* tetragonal (P42/nmc) Hf0.5Zr0.5O2 with La on 18.8% of the cation sites and compensating vacancies on 4.69% of the O sites, stress-free, one quasi-random Hf13Zr13La6O61 cell: DFT (PBEsol) (remark: not checked against measurements; the tetragonal cell is distorted, and is tetragonal only on average; nearer to cubic than to tetragonal) ε∞ (mean) 5.22
* polar orthorhombic (Pca21) HfO2 with La on 6.25% of the cation sites and compensating vacancies on 1.56% of the O sites, stress-free, one quasi-random Hf30La2O63 cell: r2SCAN+rVV10 (remark: not checked against measurements) ε∞ (mean) 4.71
* t-phase HfO2 (space group P42/nmc) with 6.25 cation% Sc and 6.25 cation% Ta, σ = 0, single SQS configuration, Hf28Sc2Ta2O64: DFT (PBEsol) (remark: not checked against measurements; the tetragonal cell is distorted, and is tetragonal only on average; the cell is held, and may deform if free; the atoms moved further after the cell was relaxed, which leaves some stress) ε∞ (mean) 5.21
* tetragonal ZrO2 in P42/nmc with Gd at 6.25% and Ti at 3.12% of the cation sites and O vacancies at 1.56% of the O sites for charge neutrality, σ = 0, single SQS configuration, Zr29Gd2TiO63: HSE06 hybrid DFT (remark: not checked against measurements) ε∞ (mean) 4.70
* monoclinic (P21/c) Hf0.5Zr0.5O2 with Ti on 3.12% of the cation sites, stress-free, one quasi-random Zr16Hf15TiO64 cell: DFT (PBEsol) (remark: not checked against measurements) ε∞ (mean) 5.20
* Hf0.5Zr0.5O2, tetragonal, S.G. P42/nmc, 6.25% of cation sites occupied by Ce, epitaxially strained to the (111) plane of the polar phase at +1% biaxial strain, in its own lowest-energy orientation, single Hf15Zr15Ce2O64 SQS: DFT-LDA (remark: not checked against measurements) ε∞ (mean) 5.56
* Te-doped m-HfO2 (P21/c), 6.25 cat% Te, σ = 0, single SQS configuration, Hf30Te2O64: HSE06 hybrid DFT (remark: not checked against measurements) ε∞ (mean) 4.36
* tetragonal (P42/nmc) HfO2, clamped to the polar phase's (111) plane at -3% biaxial strain, in its own lowest orientation: DFT-LDA (remark: not checked against measurements; the tetragonal cell is distorted, and is tetragonal only on average) ε∞ (mean) 4.92
* Ba-doped, O-deficient tetragonal HfO2 (P42/nmc) with Ba on 3.12% of cation sites and compensating vacancies on 1.56% of O sites, epitaxially strained to the (001) plane of the polar phase at 0% biaxial strain, in its own lowest-energy orientation, single Hf31BaO63 SQS: DFT (PBEsol) (remark: not checked against measurements; the tetragonal cell is distorted, and is tetragonal only on average) ε∞ (mean) 5.11
* HfO2:Ba (Pca2₁, 3.12% cation-site substitution, 1.56% of O sites vacant for charge balance), σ = 0, single SQS configuration, Hf31BaO63: DFT-LDA (remark: not checked against measurements) ε∞ (mean) 5.14
* Hf0.5Zr0.5O2, tetragonal, S.G. P42/nmc, 6.25% of cation sites occupied by Sn, σ = 0, single SQS configuration, Hf15Zr15Sn2O64: DFT (PBEsol) (remark: not checked against measurements) ε∞ (mean) 5.36
* Sb-doped, O-deficient tetragonal HfO2 (P42/nmc) with Sb on 18.8% of cation sites and compensating vacancies on 4.69% of O sites, σ = 0, single SQS configuration, Hf26Sb6O61: DFT-LDA (remark: not checked against measurements; the tetragonal cell is distorted, and is tetragonal only on average) ε∞ (mean) 5.51